Calculated properties

substitutional N at the O site in low-density amorphous InGaZnO$_4$ (ρ = 4.75 g/cm³), site: O, original neighbors: Ga 1.84 Å, Ga 2.02 Å, In 2.25 Å, Zn 2.35 Å / DD-PBE0 (remark: a learned potential made the glass; not checked against measurements, and a related check on crystals missed; a single hole may be bound too weakly; one site in one model) / E$_{CBM}$ - E(0/1+) 1.51 eV / E$_{CBM}$ - E(1-/0) 1.53 eV / E(0/1+) - E$_{VBM}$ 2.59 eV / E(1-/0) - E$_{VBM}$ 2.57 eV
H interstitial in amorphous In-Ga-Zn-O (In:Ga:Zn = 1:2:1), mean over samples / DD-PBE0 (remark: a learned potential made the glass; not checked against measurements) / thermodynamic transition level (+1/-1) below E$_C$ (most favorable site per charge state, only hydride configurations at q = -1) -0.20 eV / energy of the conduction band minimum relative to the (+1/-1) transition level, between each charge state's most favourable site 0.00 eV